Mo(110) surface with a 1/2 ML (2×1) oxygen overlayer in threefold sites, surface Mo atom (bonded to O and 10 Mo, and to S of the adsorbate; 1.1 Å below the adsorbate-free surface's top heavy atom) beside reacted H2S (split into SH (on Mo) and H (on Mo)), at a coverage of 0.89/nm² by PBEsol ΔSCF on r2SCAN+rVV10 geometries (remark: other products may be lower) → core-level Mo 3d5/2 binding energy (from the Fermi level, calibrated to one measured line) 228.08 eV, core-level Mo 3d5/2 binding-energy shift (relative to the substrate's own line) 0.18 eV